Simulation summary

wurtzite GaN, Li_Ga defect, charge +1, spin 3/2, about Cs symmetry, nucleus: Ga with 4 N at 1.92 to 1.95 Å, 1.95 Å from the atom with the most spin, mean of 4 alike by r²SCAN on HSE06 geometries (remark: a lower, rearranged state exists; the ground state is unsure) → quadrupole coupling eQVzz/h of ⁶⁹Ga 10.5 MHz, net spin on the atom (in its Voronoi cell) -0.006 electrons